Simulation summary

| Compound | Space group | Case | Functional | Calculated electronic band gap of the surface [eV] |
|---|---|---|---|---|
| (10-1)-oriented Ca2CrO6Sb surface | P21/c, No. 14 | terminated by 2 O over O | r2SCAN+U | 1.24 |
| (10-10)-oriented F6NiPdZn surface | P-31c, No. 163 | terminated by half a layer of Pd2F4 over ZnNiF4 | r2SCAN+U | 1.54 |
| antarcticite (CaCl2·6H2O) | - | (10-10) slab, terminated by H over ClH2 | r2SCAN+rVV10 | 4.95 |
| (010)-oriented MoO3 surface | Cmcm, No. 63 | terminated by 2 O over Mo | DFT (r2SCAN) | 1.87 |
| (110)-oriented P2Pb3S8 surface | P213, No. 198 | terminated by half a layer of Pb2S4 over S | r2SCAN+rVV10 | 1.82 |
| (010)-oriented CsO2PS surface | P-1, No. 2 | terminated by S over Cs | r2SCAN+rVV10 | 4.77 |
| (110)-oriented Ge2S4Si surface | P21/c, No. 14 | terminated by GeS over S | r2SCAN+rVV10 | 2.50 |
| (001)-oriented Cu2O3Sr surface | Cmmm, No. 65 | terminated by half a layer of Sr over Cu2O3 | DFT (r2SCAN) | 1.02 |
| (010)-oriented AsO7PZn2 surface | Cm, No. 8 | terminated by Zn over O | DFT (r2SCAN) | 3.36 |
| (001)-oriented As2CuGa3Te2 surface | P-4m2, No. 115 | terminated by half a layer of Cu over Te | r2SCAN+rVV10 | 0.40 |
| (100)-oriented Ca2O5W surface | C2, No. 5 | terminated by O over Ca | DFT (r2SCAN) | 3.84 |
| Hg2CdZnS4 | I-42m | (001) surface, ending in half a plane of Hg over 2 S | DFT (r2SCAN) | 0.76 |
| SrLaGaS4 | P21/m | (001) surface, ending in Sr over S | r2SCAN+rVV10 | 1.91 |
| NaMo6Cl13 | P-1 | (01-1) surface, ending in Na (out of NaCl) over Cl (out of NaCl) and Cl | r2SCAN+U+rVV10 | 3.08 |
| (11-2)-oriented monoclinic GdKO8W2 surface | - | terminated by 2 O over O | DFT (r2SCAN) | 2.70 |
| CsCeF5 | P21/c | (010) surface, ending in 2 Cs over 4 F | DFT (r2SCAN) | 2.74 |